Calculated properties

pristine Cu(111), reaction C4H9S* + H2O → Et2S + OH* at a full inhibitor layer of diethyl sulfide (bound by Et2S → C4H9S* + ½ H2; 2.7 per nm²), 10 Pa gas pressure, 1.48 nm² cell by transition-state theory on r2SCAN+rVV10 (remark: this method missed its lab check on layers' densities and losses) → Arrhenius activation energy of the reaction from the adsorbed state at 250 °C 0.49 eV, lg(A/s⁻¹) for the forward reaction of the adsorbed reactant, T = 250 °C 11.7, log10[k(250 °C)/s⁻¹] for the adsorbed precursor state reacting 7.0, log10 of the backward rate constant (s⁻¹) at 250 °C 2.9, Ea for desorption of the gaseous product (Arrhenius, 250 °C) 0.91 eV, log10 of the product desorption prefactor in s⁻¹ (250 °C) 17.6
bare TiN(100), reaction [C6H5N]H* + ZnEt2 → [C6H5N]ZnEt* + C2H6 (ZnEt2 = diethylzinc) at a full inhibitor layer of aniline (bound by aniline → C6H6N* + ½ H2; 4.5 per nm²), less one molecule per cell,, 1.78 nm² cell, gas at 10 Pa by transition-state theory on r2SCAN+rVV10 (remark: not checked against measurements; its electronic state is in doubt; with estimated vibrations) → Arrhenius activation energy of the reaction from the adsorbed state at 250 °C 1.60 eV, lg(A/s⁻¹) for the forward reaction of the adsorbed reactant, T = 250 °C 13.3, log10[k(250 °C)/s⁻¹] for the adsorbed precursor state reacting -2.1, log10 of the backward rate constant (s⁻¹) at 250 °C -9.7, Ea for desorption of the gaseous product (Arrhenius, 250 °C) 0.21 eV, log10 of the product desorption prefactor in s⁻¹ (250 °C) 13.3
hydroxylated (0001) surface of hexagonal La₂O₃ with 10.0 OH groups per nm², reaction [C4H9S]* + Ru(EtCp)2 → EtCp* + [C4H9S]Ru(EtCp) (Ru(EtCp)2 = bis(ethylcyclopentadienyl)ruthenium) at a full inhibitor layer of butanethiol (bound by BuSH + OH* → C4H9S* + H2O; 5.8 per nm²), less one molecule per cell,, 10 Pa gas pressure, 1.20 nm² cell by transition-state theory on r2SCAN+rVV10 (remark: not checked against measurements; from a constrained structure, not a true saddle; other bonds change too; the slab has a lower form; the surface has many forms, and lower ones may exist; with estimated vibrations) → Arrhenius activation energy of the reaction from the adsorbed state at 250 °C 6.30 eV, lg(A/s⁻¹) for the forward reaction of the adsorbed reactant, T = 250 °C 12.8, log10[k(250 °C)/s⁻¹] for the adsorbed precursor state reacting -47.9, log10 of the reaction probability per surface collision at 250 °C -59.5
pristine Co(0001), reaction MoCl5 → MoCl4* + Cl* at a full inhibitor layer of butanal (bound by butanal → C4H7O* + ½ H2; 6.1 per nm²), 10 Pa gas pressure, 1.47 nm² cell by transition-state theory on rev-vdW-DF2//r2SCAN+rVV10 (remark: not checked against measurements; an unconfirmed saddle; the adsorbed precursor is ionized, so this holds only at about one per cell; the inhibitors move aside, over an unknown barrier; with estimated vibrations) → Arrhenius activation energy of the reaction from the adsorbed state at 400 °C 2.37 eV, log10[k(400 °C)/s⁻¹] for the adsorbed precursor state reacting -5.7, log10 of the forward rate per site in s⁻¹ at 400 °C, ignoring the reverse reaction -13.0
bare Rh(111), reaction [C6H6N]* + HfCl4 → Cl* + [C6H6N]HfCl3 at a full inhibitor layer of aniline (bound by aniline → C6H6N* + ½ H2; 3.0 per nm²), 0.99 nm² cell, gas at 10 Pa by transition-state theory on r2SCAN+rVV10 (remark: not checked against measurements; from a constrained structure, not a true saddle; r2SCAN+rVV10's magnetism here may be an artefact; with estimated vibrations) → Arrhenius activation energy of the reaction from the adsorbed state at 250 °C 0.23 eV, lg(A/s⁻¹) for the forward reaction of the adsorbed reactant, T = 250 °C 13.1, log10[k(250 °C)/s⁻¹] for the adsorbed precursor state reacting 10.9, log10 of the backward rate constant (s⁻¹) at 250 °C 6.0, log10 of the reaction probability per surface collision at 250 °C -0.5
HfO₂(1̄11) (monoclinic, hydroxylated, terminal OH 2.3/nm², bridging OH 2.3/nm²), reaction O-H* + Ru(EtCp)2 → O-Ru(EtCp)* + EtCpH (Ru(EtCp)2 = bis(ethylcyclopentadienyl)ruthenium), 10 Pa gas pressure, 1.31 nm² cell by transition-state theory on r2SCAN+rVV10 (remark: this method missed its lab check on sticking probabilities) → Arrhenius activation energy of the reaction from the adsorbed state at 250 °C 1.92 eV, lg(A/s⁻¹) for the forward reaction of the adsorbed reactant, T = 250 °C 12.7, log10[k(250 °C)/s⁻¹] for the adsorbed precursor state reacting -5.8, log10 of the backward rate constant (s⁻¹) at 250 °C 8.7, log10 of the reaction probability per surface collision at 250 °C -14.6
amorphous SiO₂ with a methylated surface, used as a model of SiOCH, having 2.8 Si-CH₃ and 1.4 OH per square nanometer, reaction C10H23Si* + H2 → C10H24Si + H* at a full inhibitor layer of (dimethylamino)dimethyl(octyl)silane (bound by SiMe2(nOct)(NMe2) + H* → SiC10H23* + C2H7N; 0.7 per nm²), 10 Pa gas pressure, 1.45 nm² cell by transition-state theory on rev-vdW-DF2//r2SCAN+rVV10 (remark: r2SCAN+rVV10 missed its lab check on layers' densities and losses; crowded by its periodic images; one patch of a glass that a learned potential made; the slab may have a lower form) → Arrhenius activation energy of the reaction from the adsorbed state at 250 °C 2.50 eV, log10[k(250 °C)/s⁻¹] for the adsorbed precursor state reacting -13.1, log10 of the backward rate constant (s⁻¹) at 250 °C -2.4, log10 of the reaction probability per surface collision at 250 °C -26.1
distorted cubic TaN(100), bare, reaction HfCl4 → HfCl3* + Cl* at a full inhibitor layer of pyridine (bound by pyridine → C5H4N* + ½ H2; 5.2 per nm²), 10 Pa gas pressure, 1.54 nm² cell by transition-state theory on optB88-vdW//r2SCAN+rVV10 (remark: not checked against measurements; from a constrained structure, not a true saddle; its electronic state is in doubt; the ideal slab's distortion is peculiar to this cell; the reference layer relaxed to a lower form; the top may be a constrained point on the way into the layer; with estimated vibrations) → Arrhenius activation energy of the reaction from the adsorbed state at 250 °C 2.51 eV, log10[k(250 °C)/s⁻¹] for the adsorbed precursor state reacting -12.6, log10 of the forward rate per site in s⁻¹ at 250 °C, ignoring the reverse reaction -21.3
pristine Ru(0001), reaction Hf(NMe2)4 → C8H23HfN4* + H* (by C-H scission; Hf(NMe2)4 = tetrakis(dimethylamido)hafnium) at a full inhibitor layer of (dimethylamino)dimethyl(octyl)silane (bound by SiMe2(nOct)(NMe2) → SiC12H28N* + ½ H2; 1.9 per nm²), less one molecule per cell,, 10 Pa gas pressure, 1.57 nm² cell by transition-state theory on rev-vdW-DF2//r2SCAN+rVV10 (remark: not checked against measurements; an unconfirmed saddle; the inhibitors move aside, over an unknown barrier; the reference layer relaxed to a lower form; with estimated vibrations) → Arrhenius activation energy of the reaction from the adsorbed state at 250 °C 0.52 eV, log10[k(250 °C)/s⁻¹] for the adsorbed precursor state reacting 3.6, log10 of the backward rate constant (s⁻¹) at 250 °C 9.3, log10 of the reaction probability per surface collision at 250 °C -6.6
bare W(110), reaction MoOCl4 → MoOCl3* + Cl* at a full inhibitor layer of butanethiol (bound by BuSH → C4H9S* + ½ H2; 6.1 per nm²), less one molecule per cell,, 1.48 nm² cell, gas at 10 Pa by transition-state theory on optB88-vdW//r2SCAN+rVV10 (remark: not checked against measurements; from a constrained structure, not a true saddle; other bonds change too; the inhibitors move aside, over an unknown barrier; the reference layer relaxed to a lower form; with estimated vibrations) → Arrhenius activation energy of the reaction from the adsorbed state at 400 °C 0.30 eV, log10[k(400 °C)/s⁻¹] for the adsorbed precursor state reacting 11.0, log10 of the backward rate constant (s⁻¹) at 400 °C 9.0, log10 of the forward rate per site in s⁻¹ at 400 °C, ignoring the reverse reaction 4.1
Si₀.₅Ge₀.₅(100) carrying OH on the Si and H on the Ge of each dimer, alternately on either side of the row, reaction MoF6 → MoF6* (in which the surface's Si-Ge bond parts), 10 Pa gas pressure, 1.22 nm² cell by transition-state theory on HSE06-D3(BJ)//r2SCAN+rVV10 (remark: r2SCAN+rVV10 missed its lab check on sticking probabilities; a spin crossing wasn't calculated; an electron probably moves on adsorption; its electronic state is in doubt; one random arrangement of the alloy; the path was followed in a higher electronic state; with estimated vibrations) → Arrhenius activation energy of the reaction from the adsorbed state at 250 °C 0.40 eV, log10[k(250 °C)/s⁻¹] for the adsorbed precursor state reacting 8.4
beta-Si₃N₄ (0001) with 6.0 OH and 6.0 NH groups per nm², reaction O-H* + Ru(C6H6)(chd) → O-Ru(C6H6)(chd·H)* (Ru(C6H6)(chd) = (benzene)(1,3-cyclohexadiene)ruthenium), 10 Pa gas pressure, 1.50 nm² cell by transition-state theory on r2SCAN+rVV10 (remark: this method missed its lab check on sticking probabilities; a lower path may exist; the saddle may be that of another motion; the slab has a lower form) → Arrhenius activation energy of the reaction from the adsorbed state at 250 °C 0.81 eV, lg(A/s⁻¹) for the forward reaction of the adsorbed reactant, T = 250 °C 12.6, log10[k(250 °C)/s⁻¹] for the adsorbed precursor state reacting 4.7, log10 of the backward rate constant (s⁻¹) at 250 °C 11.4, log10 of the forward rate per site in s⁻¹ at 250 °C, ignoring the reverse reaction -3.0